Calculated properties

* Tl2TeS2 in No. 58: PBE theoretical density 6.85 g/cm³, ΔE vs. competing phases 29 meV atom⁻¹, cohesive energy 2.72 eV/atom
* RhLiSiO4 in No. 91: r²SCAN net spin moment 0.00 μ_B/atom